Simulation summary

r2SCAN+rVV10 predicts that Ni5AsTe2 in #139 has a B_0 of 44 GPa.
r2SCAN gives MgAg4In2 in #194 a B_0 of 74 GPa.
r2SCAN+rVV10 gives Tl2MgGeSe4 in #121 a B_0 of 32 GPa.
r2SCAN gives indium β-alumina (InAl11O17) a B_0 of 170 GPa.
r2SCAN gives NiCoCr4S8 in #216 a B_0 of 91 GPa.
r2SCAN gives TaNiPt2 in #59 a B_0 of 271 GPa.
r2SCAN predicts that MgHfCu2 in #225 has a B_0 of 116 GPa.
r2SCAN+rVV10 gives MgGaTe3 in #11 a B_0 of 29 GPa.
r2SCAN gives CaMg2TeO6 in #146 a B_0 of 135 GPa.
r2SCAN gives ScAlF6 in #148 a B_0 of 21 GPa.
r2SCAN+U predicts that Ca2CoHfO6 in #14 has a B_0 of 182 GPa.
r2SCAN gives EuC2 in #139 a B_0 of 58 GPa.
r2SCAN predicts that TaRu3 in Imm2 has a B_0 of 297 GPa.
r2SCAN predicts that SrCaAl in #12 has a B_0 of 23 GPa.
r2SCAN predicts that Ca3Zn2Al9 in #71 has a B_0 of 62 GPa.
r2SCAN+rVV10 gives BaSi2As2 in #105 a B_0 of 59 GPa.
r2SCAN gives Ba2CuOsO6 in #139 a B_0 of 122 GPa.
r2SCAN predicts that alpha-Ti2Se has a B_0 of 133 GPa.
r2SCAN predicts that CaIr2B2 in #70 has a B_0 of 188 GPa.
r2SCAN gives Mg3Zr2TiN6 in #12 a B_0 of 196 GPa.
r2SCAN predicts that La4RhAu3 in #25 has a B_0 of 71 GPa.
r2SCAN predicts that Sr2Ni2Ir in Immm has a B_0 of 62 GPa.
r2SCAN predicts that La10In3As3 in #189 has a B_0 of 50 GPa.
r2SCAN gives KTb2CuS4 in Cmcm a B_0 of 58 GPa.